Computed values

Task: estimate the r2SCAN+rVV10 result for a cubic LaRh2(111)/hexagonal Hf(0001) stack.
Answer: ideal work of separation (W_sep) 3.35 J m⁻², shortest distance across the interface 2.64 Å and contact potential difference Φ(LaRh2) − Φ(Hf) -1.58 eV

Q: What does r2SCAN+rVV10 give for a tetragonal Cu2ZnGeSe4(101)/hexagonal WS2(0001) stack?
A: The ideal work of separation (W_sep) is 0.236 J m⁻², the shortest distance across the interface is 3.32 Å and the interfacial dipole is -0.0328 eV.

Q: What does r2SCAN+rVV10 give for a scheelite-type CaZnF4(001)/cubic SrN2O6(100) stack?
A: The ideal work of separation (W_sep) is 0.664 J m⁻², the shortest distance across the interface is 2.22 Å and the interfacial dipole is -0.966 eV.

Task: estimate the r2SCAN+rVV10 result for a cubic SrSe(100)/tetragonal CuGaS2(110) stack.
Answer: ideal work of separation (W_sep) 0.463 J m⁻², shortest distance across the interface 2.52 Å and interfacial dipole -1.60 eV

Q: What does r2SCAN+rVV10 give for a cubic K2Pt(110)/pyrochlore Ca2Ta2O7(110) stack?
A: The ideal work of separation (W_sep) is 0.735 J m⁻², the shortest distance across the interface is 2.51 Å and the interfacial dipole is -0.457 eV.

Q: What does r2SCAN+rVV10 give for a cubic LaPd3(100)/orthorhombic Nb5B6(010) stack?
A: The ideal work of separation (W_sep) is 4.43 J m⁻², the shortest distance across the interface is 2.47 Å and the contact potential difference Φ(LaPd3) − Φ(Nb5B6) is 0.764 eV.

Q: What does r2SCAN+rVV10 give for a hexagonal Ta4AlC3(0001)/cubic LaMg2(111) stack?
A: The ideal work of separation (W_sep) is 2.89 J m⁻², the shortest distance across the interface is 2.98 Å and the contact potential difference Φ(Ta4AlC3) − Φ(LaMg2) is 1.10 eV.

Q: What does r2SCAN+rVV10 give for Ta(110) on LaScO3(100) (orthorhombic perovskite structure) (remark: this method failed a lab check: a work of adhesion's change between two substrates)?
A: The separation work is 2.13 J m⁻², the work of adhesion (capped at twice the metal surface energy) is 2.13 J m⁻² and the contact angle θ is 105 deg.

Task: estimate the r2SCAN+rVV10 result for a tetragonal FeNi(001)/hexagonal NiSb(10-10) stack.
Answer: ideal work of separation (W_sep) 2.51 J m⁻², shortest distance across the interface 2.43 Å and contact potential difference Φ(FeNi) − Φ(NiSb) -0.255 eV

Task: estimate the r2SCAN+rVV10 result for a two-layer TaPtTe5 slab (remark: this method failed a lab check: work of separation).
Answer: work of adhesion (Wad) 0.317 J m⁻²

Q: What does r2SCAN+rVV10 give for a tetragonal HgCdTe2(100) [zincblende (110)]/cubic SrTiO3(110) stack?
A: The ideal work of separation (W_sep) is 0.389 J m⁻², the shortest distance across the interface is 2.22 Å and the interfacial dipole is 0.397 eV.

Task: estimate the r2SCAN+rVV10 result for a hexagonal BN(0001)/trigonal CaCd2As2(0001) stack.
Answer: ideal work of separation (W_sep) 0.412 J m⁻², shortest distance across the interface 3.04 Å and interfacial dipole -0.808 eV

Q: What does r2SCAN+rVV10 give for a B2 HoRh(111)/hexagonal Zn(0001) stack, coincidence cell 2?
A: The ideal work of separation (W_sep) is 2.96 J m⁻², the shortest distance across the interface is 2.49 Å and the contact potential difference Φ(HoRh) − Φ(Zn) is -0.300 eV.

Task: estimate the r2SCAN+rVV10 result for a tetragonal TaO2(100)/tetragonal Nb3B2(110) stack.
Answer: ideal work of separation (W_sep) 2.63 J m⁻², shortest distance across the interface 1.96 Å and contact potential difference Φ(TaO2) − Φ(Nb3B2) -0.489 eV

Task: estimate the r2SCAN+rVV10 result for Ni(111) on a Hf-ended SrHfO3(010) (orthorhombic perovskite structure) substrate (remark: this method failed a lab check: a work of adhesion's change between two substrates).
Answer: separation work 1.57 J m⁻², work of adhesion (capped at twice the metal surface energy) 1.57 J m⁻² and contact angle θ 111 deg

Q: What does r2SCAN+rVV10 give for Fm-3m Au(111) on C2/m As2Te3(100) (remark: this method failed a lab check: work of separation)?
A: The ideal work of separation (W_sep) is 0.699 J m⁻².